First-principles data

According to r2SCAN+U, a (0 0 1) slab of lithium manganese iron oxide (LiMn2FeO6) (space group C2/m) has a surface energy of 0.32 J/m2.
At the r2SCAN level, a (3 1 1) slab of nickel zinc arsenide (NiZnAs) (space group F-43m) (ISPIN = 1) shows a surface energy of 1.07 J/m2.
At the r2SCAN level, an In7Ga8Al16IrO48(1 0 1) slab (space group P1) shows a surface energy of 0.86 J/m2.
According to r2SCAN, the (110) surface of TiMnFeCo (space group F-43m) has a surface energy of 2.22 J/m2.
According to r2SCAN+rVV10, a (2 1 0) slab of strontium tin selenide (SrSnSe2) (space group Fd-3m) has a surface energy of 0.48 J/m2.
At the r2SCAN level, a (1 1 2) slab of lanthanum aluminum rhodium oxide (La2AlRhO6) (space group P21/c) shows a surface energy of 1.48 J/m2.
According to r2SCAN+rVV10, a (1 1 0) slab of zinc beryllium sulfide (Zn3BeS4) (space group I-42m) has a surface energy of 0.73 J/m2.
At the r2SCAN level, a (11-22) slab of erbium cobalt silicide (ErCo3Si2) (space group P63/mmc) (ISPIN = 1) shows a surface energy of 2.42 J/m2.